1. thallium(I) bromide (space group P6₃/mmc), Pb substituting for Tl, substitution level 1/18: r2SCAN+rVV10 (remark: doubtful) energy of substitution 1.09 eV
2. β-Y2Si2O7 (space group C2/m), Ag substituting for Y, 1 in 6: GGA-PBEsol energy of substitution 10.99 eV
3. hexagonal vanadium diboride, Hf substituting for vanadium, substitution level 1/8: r²SCAN energy of substitution 0.00 eV
4. Sc₂PBi (space group R3̄m), La substituting for Sc, substitution level 1/14: PET-OMAD-S (machine-learned potential) energy of substitution 0.30 eV
5. Pd₅SnP (space group P4/mmm), Sb substituting for Sn, substitution level 1/4: OFR2 (remark: doubtful: it includes the strain energy of another functional's geometry) energy of substitution 0.64 eV
6. SnSi₃C₂Ge₂ (space group P3m1), Bi substituting for Si (next to 3 C and 1 Ge), substitution level 1/12: SevenNet-0 (machine-learned potential) energy of substitution 0.70 eV
7. Ca₃Mg₇Zn₂ (space group R3̄m), Ag substituting for Zn, substitution level 1/8: LDA (remark: doubtful: it includes the strain energy of another functional's geometry) energy of substitution -0.45 eV
8. MgPt5Pd2 (space group C2/m), Ag substituting for Pd, 1 in 8: HSE06 energy of substitution 0.20 eV
9. Ca₂Ru₂O₇ (space group I4₁/amd), Ga substituting for Ca, substitution level 1/8: GGA-PBEsol energy of substitution 1.48 eV
10. Mo2C (space group P-31m), Mg substituting for Mo, 1 in 18: GGA-PBEsol energy of substitution 0.60 eV
11. neptunium dihydride (space group Fm3̄m), Hf substituting for Np, substitution level 1/16: GGA-PBEsol (remark: not the ground state) energy of substitution -1.74 eV
12. BeLa₃AlS₇ (space group P6₃), Sn substituting for Al, substitution level 1/4: r2SCAN+D3(BJ) energy of substitution 3.04 eV
13. Tl₂TeCl₂Br₄ (space group C2/m), In substituting for Tl, substitution level 1/8: GGA-PBEsol energy of substitution 0.45 eV
14. Ag3Al (space group C2/c), Pd substituting for Ag (next to 8 Ag and 4 Al), 1 in 24: GGA-PBEsol energy of substitution -0.88 eV
15. YSb4Te7 (space group P-3m1), Nb substituting for Sb (6-fold site), 1 in 12: HSE06+D3(BJ) (remark: doubtful) energy of substitution 0.33 eV
16. InAlPSb (space group P3m1), Bi substituting for Sb (next to 1 Al and 3 In), 1 in 18: SCAN+rVV10 (remark: doubtful: it includes the strain energy of another functional's geometry) energy of substitution 0.45 eV